the gas-phase ligand exchange Ti(CH3)CpCl2 + Al(CH3)3 → Ti(CH3)2CpCl + Al(CH3)2Cl was studied in ωB97M-V//ωB97X-D3(BJ) (remark: not checked against measurements), where its H(TS) − ΣH(isolated starting reactants) at 298 K for step 1 of 2 on the singlet path equals -26.5 kJ mol⁻¹.
the gas-phase ligand exchange Rh(CH2CHCH2)3 + Al(N(CH3)2)3 → Rh(CH2CHCH2)2(N(CH3)2) + Al(CH2CHCH2)(N(CH3)2)2 was studied in ωB97M-V//ωB97X-D3(BJ) (remark: not checked against measurements), where its H(TS) − ΣH(isolated starting reactants) at 298 K for step 1 of 2 on the singlet path equals 57.4 kJ mol⁻¹.
Within PBE0-D3(BJ)//ωB97X-D3(BJ), the gas-phase ligand exchange Rh(acac)(cod) + AlCl3 → Rh(cod)Cl + Al(acac)Cl2 (acac: acetylacetonate, cod: 1,5-cyclooctadiene) (remark: not checked against measurements; a lower saddle may exist; a far lower saddle may exist) is found to have a H(TS) − ΣH(isolated starting reactants) at 298 K for step 2 of 2 on the singlet path of -146.9 kJ mol⁻¹.
Within PW6B95-D3(BJ)//ωB97X-D3(BJ), the gas-phase ligand exchange CpMo(CO)2(allyl) + AlH(CH$_{3}$)$_{2}$ → CpMo(CO)2H + Al(CH$_{2}$CHCH$_{2}$)(CH$_{3}$)$_{2}$ (remark: not checked against measurements) is found to have a H(TS) − ΣH(isolated starting reactants) at 298 K for step 1 of 2 on the singlet path of 58.2 kJ mol⁻¹.
Within r2SCAN-D4//ωB97X-D3(BJ), the gas-phase protolysis PtF6 + HCl → PtClF5 + HF (remark: the same calculation in ωB97M-V missed its lab check on activation energies; strong spin-orbit coupling is left out) is found to have a relative enthalpy of the triplet transition state for step 2 of 2 at 298 K (separated reactants = 0) of 44.1 kJ mol⁻¹.
Within r2SCAN-D4//ωB97X-D3(BJ), the gas-phase ligand exchange PtH(MeCp)(CH3)2 + AlH3 → PtH2(MeCp)(CH3) + AlH2(CH3) (remark: not checked against measurements) is found to have a H(TS) − ΣH(isolated starting reactants) at 298 K for step 2 of 2 on the singlet path of -45.1 kJ mol⁻¹.
Within PBE0-D3(BJ)//ωB97X-D3(BJ), the gas-phase reaction Hf(CH3)2Cp2 + HOSiH2OSiH2OH → Hf(OSiH2OSiH2OH)(CH3)2Cp + CpH (path: direct proton transfer from the second OH; second reactant: a molecular model of a pair of neighbouring silanols; surface modeled: silica) (remark: not checked against measurements; part of the path wasn't followed, so the barrier may be higher) is found to have a H(TS) − ΣH(isolated starting reactants) at 298 K for step 2 of 2 on the singlet path of 32.2 kJ mol⁻¹.
the gas-phase ligand exchange Pt(MeCp)(CH3)3 + Al(C2H5)3 → Pt(C2H5)(MeCp)(CH3)2 + Al(C2H5)2(CH3) was studied in ωB97M-V//ωB97X-D3(BJ) (remark: not checked against measurements; a lower saddle may exist), where its H(TS) − ΣH(isolated starting reactants) at 298 K for step 2 of 2 on the singlet path equals 66.0 kJ mol⁻¹.
the gas-phase protolytic release of cyclopentadiene from CpTa(CO)4 by HI, leaving TaI(CO)$_{4}$ was studied in PBE0-D3(BJ)//ωB97X-D3(BJ) (remark: the same calculation in ωB97M-V missed its lab check on activation energies; DFT didn't confirm the whole path; part of the path wasn't followed, so the barrier may be higher), where its activation enthalpy ΔH‡ at 298 K relative to separated reactants (singlet pathway) equals 121.7 kJ mol⁻¹.
the gas-phase ligand exchange NiH(tmeda)Cl + AlH3 → NiH2(tmeda) + AlH2Cl (tmeda: tetramethylethylenediamine) was studied in ωB97M-V//ωB97X-D3(BJ) (remark: not checked against measurements; a ground state's spin is unsure), where its H(TS) − ΣH(isolated starting reactants) at 298 K for step 2 of 2 on the singlet path equals -135.9 kJ mol⁻¹.
Within r2SCAN-D4//ωB97X-D3(BJ), the gas-phase ligand exchange Ru(acac)3 + BH3 → RuH(acac)2 + BH2OC(CH3)(CHC(CH3)(O)) (acac: acetylacetonate) (remark: not checked against measurements) is found to have a relative enthalpy of the transition state at 298 K, doublet path, step 2/2, versus separated reactants of -28.1 kJ mol⁻¹.
the gas-phase ligand-exchange reaction RhCl(CO)$_{2}$ + GeH$_{4}$ → RhH(CO)$_{2}$ + GeH$_{3}$Cl was studied in PW6B95-D3(BJ)//ωB97X-D3(BJ) (remark: not checked against measurements), where its H(TS) − ΣH(isolated starting reactants) at 298 K for step 1 of 2 on the singlet path equals -68.4 kJ mol⁻¹.
Within ωB97M-V//ωB97X-D3(BJ), the gas-phase ligand exchange TiCpCl3 + Al(CH3)3 → Ti(CH3)Cl3 + Al(CH3)2Cp (remark: not checked against measurements; a lower saddle may exist) is found to have a H(TS) − ΣH(isolated starting reactants) at 298 K for step 2 of 2 on the singlet path of 110.0 kJ mol⁻¹.
the gas-phase oxidative addition of GeH$_{4}$ to MoCl$_{4}$ to form MoH(GeH$_{3}$)Cl$_{4}$ was studied in ωB97M-V//ωB97X-D3(BJ) (remark: this method missed its lab check on activation energies; part of the path wasn't followed, so the barrier may be higher), where its activation enthalpy ΔH‡ at 298 K relative to separated reactants (singlet pathway) equals 135.3 kJ mol⁻¹.
the protolytic elimination of HCl from Pt(CH$_{3}$O)Cl(CO)$_{2}$ + CH$_{3}$OH to form Pt(CH$_{3}$O)$_{2}$(CO)$_{2}$ in the gas phase was studied in PBE0-D3(BJ)//ωB97X-D3(BJ) (remark: the same calculation in ωB97M-V missed its lab check on activation energies; a lower saddle may exist), where its H(TS) − ΣH(isolated starting reactants) at 298 K for step 1 of 2 on the singlet path equals 51.7 kJ mol⁻¹.
the gas-phase ligand-exchange reaction HfI$_{4}$ + BCl$_{3}$ → HfClI$_{3}$ + BCl$_{2}$I was studied in PBE0-D3(BJ)//ωB97X-D3(BJ) (remark: not checked against measurements), where its H(TS) − ΣH(isolated starting reactants) at 298 K for step 2 of 2 on the singlet path equals 21.2 kJ mol⁻¹.
Within ωB97M-V//ωB97X-D3(BJ), the gas-phase ligand exchange Rh(Me-amd)(CO)2 + AlCl3 → RhCl(CO)2 + Al(Me-amd)Cl2 (Me-amd: N,N'-dimethylacetamidinate) (remark: not checked against measurements) is found to have a H(TS) − ΣH(isolated starting reactants) at 298 K for step 2 of 2 on the singlet path of -120.1 kJ mol⁻¹.
the gas-phase reaction of Pt(acac)2 with SiH$_{2}$Cl$_{2}$ to form Pt(SiHCl$_{2}$)(acac) and acetylacetone (Hacac) (Hacac: acetylacetone (enol), acac: acetylacetonate) was studied in PBE0-D3(BJ)//ωB97X-D3(BJ) (remark: not checked against measurements), where its H(TS) − ΣH(isolated starting reactants) at 298 K for step 1 of 2 on the singlet path equals 94.2 kJ mol⁻¹.
Within r2SCAN-D4//ωB97X-D3(BJ), the gas-phase ligand exchange Rh(EtCp)(CO)2 + AlH3 → RhH(CO)2 + AlH2(EtCp) (remark: not checked against measurements) is found to have a H(TS) − ΣH(isolated starting reactants) at 298 K for step 2 of 2 on the singlet path of -48.5 kJ mol⁻¹.
Within PW6B95-D3(BJ)//ωB97X-D3(BJ), the gas-phase silylation Ir(hfac)(CO)2 + Si2H6 → Ir(SiH3)(CO)2 + SiH3OC(CF3)(CHC(CF3)(O)) (hfac: hexafluoroacetylacetonate) (remark: not checked against measurements) is found to have a H(TS) − ΣH(isolated starting reactants) at 298 K for step 1 of 2 on the singlet path of 71.8 kJ mol⁻¹.
Within PBE0-D3(BJ)//ωB97X-D3(BJ), the gas-phase reaction CoCp(CO)2 + Si(OCH3)(OSiH3)3 → Co(CH3O)(CO)2 + Si(OSiH3)3(cyclo[CHCHCHCHCH]) (second reactant: a molecular model of a methoxy group; surface modeled: silica) (remark: not checked against measurements; a lower saddle may exist) is found to have a relative enthalpy of the triplet transition state for step 1 of 2 at 298 K (separated reactants = 0) of 144.6 kJ mol⁻¹.
the gas-phase ligand exchange W(CH3)6 + Zn(C2H5)2 → W(C2H5)(CH3)5 + Zn(C2H5)(CH3) was studied in PW6B95-D3(BJ)//ωB97X-D3(BJ) (remark: not checked against measurements), where its H(TS) − ΣH(isolated starting reactants) at 298 K for step 2 of 2 on the singlet path equals 1.3 kJ mol⁻¹.
Within PW6B95-D3(BJ)//ωB97X-D3(BJ), the gas-phase ligand exchange Ru(EtCp)(dmpd) + AlCl3 → Ru(dmpd)Cl + Al(EtCp)Cl2 (dmpd: 2,4-dimethylpentadienyl) (remark: not checked against measurements; a lower saddle may exist) is found to have a H(TS) − ΣH(isolated starting reactants) at 298 K for step 1 of 2 on the singlet path of 28.6 kJ mol⁻¹.
the gas-phase oxidative addition MoHCp(CO)2 + H2 → MoH3Cp(CO)2 was studied in ωB97M-V//ωB97X-D3(BJ) (remark: this method missed its lab check on activation energies), where its H(TS) − ΣH(isolated starting reactants) at 298 K for step 2 of 2 on the singlet path equals -112.4 kJ mol⁻¹.